| Crystal | Space group | System | Theory | Heat of formation [eV per atom] | measured |
|---|---|---|---|---|---|
| LaMnHfTiO6 | #13 | - | r2SCAN | -3.23 | - |
| Y5AgZnBi | #69 | - | r2SCAN | -0.48 | - |
| dialuminum tritelluride | #9 | - | HSE06 | -0.57 | Al2Te3 (phase not stated): formation enthalpy = -318.8 kJ/mol (298 K) |
| PbSm2ZrO7 | #40 | - | r2SCAN | -3.01 | - |
| ScTi4N4 | C2/m | - | PBEsol | -1.82 | - |
| YO(O2) | #12 | - | r2SCAN+rVV10 | -2.32 | - |
| lithium scandium oxide | #141 | - | HSE06 | -3.13 | - |
| V6CN | Pnn2 | - | r2SCAN | -0.54 | - |
| RbBe2Al7V2O18 | #166 | - | r2SCAN | -3.00 | - |
| NiPtO2 | #166 | - | r2SCAN | -0.92 | - |
| Magnéli phase Ti9O17 | - | - | r2SCAN | -3.30 | - |
| CsMg4B3N6 | #71 | - | r2SCAN | -0.98 | - |
| MgTi3V2Si2O16 | #81 | - | r2SCAN | -2.93 | - |
| RbGa3 | #119 | - | r2SCAN+rVV10 | -0.23 | - |
| (H2S)(As4S4) | #2 | spin-unpolarized | r2SCAN+rVV10 | -0.15 | - |
| Li3Y7Ge2S8 | #160 | - | r2SCAN | -1.89 | - |